Simulation summary

## hexagonal La2O3 (P-3m1), interstitial O, charge +1, spin 1/2, about Ci symmetry, nucleus: La with 7 O at 2.29 to 2.73 Å, 2.6 Å from the atom with the most spin, mean of 2 alike
HSE06 hybrid DFT results
remark: this charge is never the stable one; the isotropic part lacks core polarization
isotropic part of the ¹³⁹La hyperfine tensor: -4.58 MHz
anisotropic HF constant b of ¹³⁹La (defined by A∥ = a + 2b): 3.47 MHz